Computed values

amorphous ternary oxide containing indium and gallium in a mole ratio of 1 to 5, O atom (bonded to 1 In and 2 Ga at 1.85 to 2.10 Å), melt-quench model no. 2, without defects by DFT (r2SCAN) (remark: such values missed their lab check; a learned potential made the glass) -> oxygen-17 quadrupolar coupling C_Q 4.74 MHz, EFG asymmetry parameter η 0.19
amorphous In-Ga-Zn oxide (In:Ga:Zn = 4:1:1), O atom (bonded to 2 In and 2 Ga; 3.16 Å from the defect) at an O vacancy (charge +2; the missing O was bonded to 2 In and 2 Ga; nearest metals Ga at 2.2 Å, In at 2.3 Å, In at 2.5 Å, Ga at 2.8 Å and Zn at 3.3 Å) by DFT (r2SCAN) (remark: such values missed their lab check; a learned potential made the glass; includes a lasting rearrangement of the glass) -> oxygen-17 quadrupolar coupling C_Q -1.82 MHz, EFG asymmetry parameter η 0.59
amorphous ternary oxide containing indium and zinc in a mole ratio of 1 to 1, O atom (bonded to 3 In and 1 Zn at 1.95 to 2.16 Å), melt-quench model no. 3, without defects by HSE06 on r2SCAN geometries (remark: such values missed their lab check; a learned potential made the glass; the sign means little, as η is near 1) -> oxygen-17 quadrupolar coupling C_Q 1.69 MHz
amorphous InGaZnO4 with a low mass density of 4.75 g cm⁻³, O atom (bonded to 3 Ga; 1.71 Å from the defect) at interstitial H (charge +1; as a hydroxyl; nearest metals Ga at 2.3 Å, Ga at 2.6 Å, In at 2.7 Å, Ga at 2.9 Å and Ga at 3.1 Å) by LAK on r2SCAN geometries (remark: such values missed their lab check; a learned potential made the glass; includes a lasting rearrangement of the glass) -> oxygen-17 quadrupolar coupling C_Q 4.16 MHz
amorphous-phase In2O3, O atom (bonded to 4 In at 2.06 to 2.40 Å), melt-quench model no. 2, without defects by HSE06 on r2SCAN geometries (remark: such values missed their lab check; a learned potential made the glass) -> oxygen-17 quadrupolar coupling C_Q -2.41 MHz
non-crystalline In–Ga–Zn oxide with [In]:[Ga]:[Zn] = 1:3:6, O atom (bonded to 1 Ga and 3 Zn; 2.85 Å from the defect) at interstitial H (charge -1; as H on metal; nearest metals Zn at 1.6 Å, Ga at 2.4 Å, Zn at 2.8 Å, Zn at 2.9 Å and Zn at 3.0 Å) by LAK on r2SCAN geometries (remark: such values missed their lab check; a learned potential made the glass; usually not the lowest form at this charge) -> oxygen-17 quadrupolar coupling C_Q 2.10 MHz
amorphous Ga2O3, O atom (bonded to 3 Ga at 1.89 to 1.94 Å) (the lower in coupling of 2 such), defect-free, quenched sample 3 by HSE06 on r2SCAN geometries (remark: such values missed their lab check; a learned potential made the glass) -> oxygen-17 quadrupolar coupling C_Q 5.58 MHz
amorphous ternary oxide containing gallium and zinc in a mole ratio of 1 to 1, O atom (bonded to 2 Ga and 1 Zn; 2.57 Å from the defect) at an O vacancy (charge 0; the missing O was bonded to 2 Ga and 2 Zn; nearest metals Zn at 1.7 Å, Ga at 1.8 Å, Ga at 1.8 Å, Zn at 2.6 Å and Zn at 3.1 Å) by HSE06 on r2SCAN geometries (remark: such values missed their lab check; a learned potential made the glass) -> oxygen-17 quadrupolar coupling C_Q 6.14 MHz